formula & space group & case & functional & remark & E$_{form}$ [eV] \\
\hline
La4MnOSe6 & P63mc & neutral Se vacancy, site 6c at 0.12 0.88 0.06, Se-rich & r2SCAN & - & 3.85 \\
Zn2Ti3O8 & P4332 & neutral Zn vacancy, Zn-rich & r2SCAN & - & 6.86 \\
YPtP & No. 187 & V$_{\mathrm{Y}}$[0] defect, Y-rich & r2SCAN & - & 4.68 \\
InAl$_{3}$P$_{4}$ & No. 215 & V$_{\mathrm{Al}}$[0] defect, Al-rich & r2SCAN & - & 5.48 \\
spinel CuIr$_{2}$S$_{4}$ & - & V$_{\mathrm{S}}$[0] defect, S-rich & r2SCAN & - & 2.54 \\
Zr$_{3}$Zn$_{3}$N & No. 227 & V$_{\mathrm{Zr}}$[0] defect, Zr-rich & r2SCAN & - & 2.92 \\
Fe$_{7}$Co & No. 71 & V$_{\mathrm{Fe}}$[0] defect, site 4j at 0.5 0 0.13, Fe-rich & r2SCAN & - & 1.98 \\
MgCd$_{4}$O$_{5}$ & No. 82 & V$_{\mathrm{Cd}}$[0] defect, Cd-rich & r2SCAN & - & 5.83 \\
Sr$_{2}$Cu$_{2}$O$_{5}$ & No. 55 & V$_{\mathrm{O}}$[0] defect, site 4h at 0.01 0.73 0.5, O-rich & r2SCAN & - & 0.45 \\
rock-salt TiN & Fm-3m & neutral N vacancy, N-rich & r2SCAN & - & 3.05 \\
BaVO$_{3}$ & No. 1 & Va$_{\mathrm{Ba}}$[0] defect, site 1a at 0.33 0.33 0.79, Ba-rich & r²SCAN+U & - & 5.42 \\
C$_{4}$H$_{4}$O$_{2}$N$_{2}$ & No. 2 & V$_{\mathrm{O}}$[0] defect, site 2i at 0.3 0.56 0.82, O-rich & r²SCAN+rVV10 & - & 2.58 \\
hexagonal tantalum heminitride & No. 162 & V$_{\mathrm{Ta}}$[0] defect, Ta-rich & r2SCAN & - & 2.59 \\
orthorhombic CuGeO3 & Pmma & neutral O vacancy, site 4j at 0.08 0.5 0.22, O-rich & r²SCAN+rVV10 & - & 3.39 \\
SrBi$_{6}$V$_{4}$O$_{20}$ & No. 2 & Va$_{\mathrm{O}}$[0] defect, site 2i at 0.33 0.91 0.9, O-rich & r2SCAN & - & 3.68 \\
Ta6C3N & R3 & neutral Ta vacancy, site 9b at 0.01 0.67 0.17, Ta-rich & r2SCAN & - & 3.71 \\
Ga$_{8}$SbAs$_{7}$ & No. 216 & V$_{\mathrm{Ga}}$[0] defect, site 16e at 0.13 0.13 0.13, Ga-rich & r2SCAN & - & 2.84 \\
Fe$_{6}$AlSi & No. 123 & V$_{\mathrm{Si}}$[0] defect, Si-rich & r2SCAN & - & 2.74 \\
LaIrIn & No. 189 & V$_{\mathrm{In}}$[0] defect, In-rich & r2SCAN & - & 1.83 \\
Ta3Co3C & Fd-3m & neutral Co vacancy, site 32e at 0.2 0.2 0.2, Co-rich & r2SCAN & - & 2.02 \\
In$_{2}$GaAs$_{3}$ & No. 119 & V$_{\mathrm{Ga}}$[0] defect, Ga-rich & r²SCAN+rVV10 & ends as As on Ga's site beside a vacancy of As & 3.27 \\
ZrMnSi$_{2}$ & No. 71 & V$_{\mathrm{Si}}$[0] defect, site 4f at 0.26 0.5 0, Si-rich & r2SCAN & - & 2.13 \\
LaCu$_{4}$P$_{3}$ & No. 129 & V$_{\mathrm{La}}$[0] defect, La-rich & r2SCAN & - & 3.68 \\
Sr$_{3}$ScRhO$_{6}$ & No. 167 & V$_{\mathrm{Sc}}$[0] defect, Sc-rich & r2SCAN & - & 9.71 \\